According to hybrid DFT (HSE06), Zr$_{Si}$–V$_{Si}$ in alpha-quartz SiO$_2$ (charge state -1, total spin 1/2, approximate point group C1) has a total spin-up minus spin-down population of the O atoms of 1.00 electrons, a total spin-up minus spin-down population of the Si atoms of 0.01 electrons and a total spin-up minus spin-down population of the Zr atoms of 0.00 electrons.